formula & functional & work of separation [J/m2] & smallest cross-interface atomic separation [Å] & Φ(film) − Φ(substrate) [eV] \\
\hline
tetragonal CoPt (100) with a cubic MgPd (110) overlayer & r2SCAN+rVV10 & 3.39 & 2.58 & -0.627 \\
P4/mmm TiAl(101) on P63/mmc Ru(10-11), fit 2 & r2SCAN+rVV10 & 5.66 & 2.47 & -0.644 \\